[PBEsol+SOC] UCs₂Br₆ [Fm-3m]: net magnetization = 0.2 Bohr magnetons per atom
[DFT (PBEsol)] CuCo₃Nb₂ [Ama2]: net magnetization = 0.1 Bohr magnetons per atom
[HISS] ErNa₃Cl₆ [P2₁/c], (010) facet, t_film = 3.6 Å: net magnetization = 0.3 Bohr magnetons per atom
[HSE06 hybrid DFT] NiPt₂Fe, (100) film, ≈9-Å-thick layer: net magnetization = 1.3 Bohr magnetons per atom
[HSE06 hybrid DFT] MgFe4Rh5 [P4/mmm]: net magnetization = 1.9 Bohr magnetons per atom
[r2SCAN meta-GGA] Co₂CdF₆ [P-31m], (10-10) facet, t_film = 9.0 Å: net magnetization = 0.7 Bohr magnetons per atom
[N12-SX] PbS₂, (010) film, ~10 Å thick, outermost Pb replaced by Mn: net magnetization = 1.1 Bohr magnetons per atom
[HSE06 hybrid DFT] RuNiLaBaO₆ [I-4], (100) facet, t_film = 11.1 Å (remark: doubtful: two programs disagree under PBEsol): net magnetization = 0.5 Bohr magnetons per atom
[DFT (PBEsol)] Ni₄Pt₂Mn [P-1]: net magnetization = 0.9 Bohr magnetons per atom
[HSE06 hybrid DFT] CrPd3Cu3 [P63/m], (0001) surface, 4.4 Å film (remark: not the ground state): net magnetization = 0.7 Bohr magnetons per atom
[r²SCAN+rVV10] Al₅Co₂Ta [I4/mmm], (100) facet, t_film = 3.9 Å: net magnetization = 0.3 Bohr magnetons per atom
[DFT (PBEsol)] Pd₄Pt₄Fe [I4/mmm], (110) facet, t_film = 11.6 Å: net magnetization = 0.6 Bohr magnetons per atom